Simulation summary

| Crystal | Method | Remark | Reaction energy E_rxn, non-interacting separate adsorbates [eV] |
|---|---|---|---|
| decomposition of surface-bound C2H4 to surface-bound CH2CH and hydrogen adatom on Ir(211) | optB88-vdW//rev-vdW-DF2 | not checked against measurements | -0.31 |